1. Sn<sub>3</sub>Pt<sub>2</sub>Se<sub>10</sub> (space group P-3m1): r2SCAN+D3(BJ) volume 24.0 Å³/atom
2. SiCl4 (space group I-43m), at 1.5 GPa: r2SCAN+D4 volume 28.0 Å³/atom
3. La4CuO7 (space group C2/m): MACE-MPA-0 (machine-learned potential) volume 15.4 Å³/atom
4. C<sub>10</sub>H<sub>4</sub>Sb<sub>2</sub>S<sub>2</sub> (space group P2<sub>1</sub>/c): HSE06+D3(BJ) volume 13.2 Å³/atom
5. Sr<sub>3</sub>V<sub>2</sub>O<sub>8</sub> (strontium orthovanadate) (space group R-3m): DFT-LDA theoretical band gap 3.66 eV; vs measured: optical gap 3.85 eV (rhombohedral, fundamental absorption boundary, optical absorption)
6. InGaBi<sub>2</sub> (space group C2/m): hybrid DFT (HSE06) density of states within about 0.2 eV of the Fermi level 0.278 states/eV per atom
7. PbNb<sub>2</sub>O<sub>6</sub> (lead metaniobate) (space group Pmma): mBEEF theoretical band gap 2.12 eV
8. ScCa<sub>2</sub>TaO<sub>6</sub> (space group P4/mmm): DFT (r2SCAN) (remark: doubtful) hole mass (harmonic mean over directions) 1.385 m_e
9. FePTe (space group P2<sub>1</sub>/c): DFT (r2SCAN) volume 16.5 Å³/atom
10. C<sub>6</sub>H<sub>8</sub>Cl<sub>6</sub>Cu<sub>2</sub>N<sub>4</sub> (space group P-1), biaxial ε<sub>∥</sub> = -2.4%, (001) plane: HSE06+D3(BJ) (remark: not the ground state) net magnetic moment 0.08 μB/atom
11. Zr<sub>6</sub>PdSe<sub>2</sub> (space group P-62m): hybrid DFT (HSE06) theoretical band gap 0.00 eV
12. InGa<sub>3</sub>P<sub>2</sub>As<sub>2</sub> (space group R3m): GFN1-xTB (tight binding) volume 23.6 Å³/atom
13. PdGa (space group Pm-3m): DFT-LDA elastic constant C44 49.92 GPa, Poisson's ratio (Hill average) 0.417, longitudinal speed of sound in a polycrystal 4.557 km/s, transverse speed of sound in a polycrystal 1.715 km/s, elastic Debye temperature 240.3 K
14. Sc<sub>2</sub>Re<sub>2</sub>BC<sub>2</sub> (space group P1): SevenNet-0 (machine-learned potential) bulk modulus 161 GPa
15. Pt2Ni3Pb4 (space group P3m1), -1.5% biaxial strain in the (0001) plane: DFT (r2SCAN) density of states within about 0.2 eV of the Fermi level 0.500 states/eV per atom, energy relative to the unstrained cell 5.663 meV/atom, mean in-plane stress, positive in tension -3.265 GPa
16. MgSc2Ir (space group P4/mmm), -0.5% biaxial strain in the (110) plane: MS2 density of states within about 0.2 eV of the Fermi level 0.571 states/eV per atom, mean Fermi velocity 4.070 10⁵ m/s
17. Li14Mn2O9 (space group P-3), +3% biaxial strain in the (0001) plane, other dimensions held: hybrid DFT (HSE06) largest spin moment on one atom 4.115 μB, energy relative to the unstrained cell 9.100 meV/atom, mean in-plane stress, positive in tension 4.852 GPa
18. Kr (krypton) (space group R-3m): r2SCAN+D3(BJ)-ATM+SOC theoretical band gap 7.82 eV; vs measured: Kr (solid, Fm-3m): band gap 11.7 eV (from Wannier series limit, n=2 and 3 lines, optical exciton series)
19. davemaoite (calcium metasilicate) (space group Pm-3m): DFT (PBEsol) mean electron effective mass 0.38 m_e
20. MgVPO<sub>6</sub> (space group Cm): DFT (PBEsol) (remark: doubtful) mean electron effective mass 2.49 m_e
21. InAl<sub>3</sub>As<sub>4</sub> (space group Fmmm): DFT (PBEsol) lattice constant a 7.585 Å, lattice constant b 7.602 Å, lattice constant c 10.75 Å, density 5.308 g/cm³, mean distance to the nearest neighbour 2.637 Å
22. Cs<sub>2</sub>TeO<sub>4</sub> (cesium tellurate) (space group I4/mmm): DFT (PBEsol) mean electron effective mass 0.72 m_e
23. Pb<sub>4</sub>Hf<sub>3</sub>O<sub>10</sub> (space group I4/mmm): DFT (r2SCAN) theoretical smallest direct gap 2.584 eV
24. La2TaNbO8 (space group C2), +0.8% biaxial strain in the (100) plane: evGW0@r2SCAN theoretical smallest direct gap 6.163 eV